Simulation summary

formula, system, method, remark, "surface energy per unit area (mean of both faces, relative to the crystal and free H2O at 0 K) [J m-2]", adsorption energy per H2O relative to the bare film (negative if favorable) [eV]
"slab model of the orthorhombic Pca21 ZrO2 (010) surface (free-standing, 6 cation layers)", "P ∥ c, 2 H2O(ads) per face, 27 Å² cell", one-shot HSE06 on r²SCAN+rVV10 orbitals and geometries, the same calculation in r2SCAN+rVV10 missed its lab check, -0.05, -1.506